DFT results

At the PBEsol level, CGa2O (R3m, rhombohedral) shows a lowest optical phonon at the zone centre (negative if imaginary) of 112.4 cm⁻¹.
At the EAM (force field) level, CoFe2Pd (P4/mmm, tetragonal) shows a lowest optical phonon at the zone centre (negative if imaginary) of 126.8 cm⁻¹.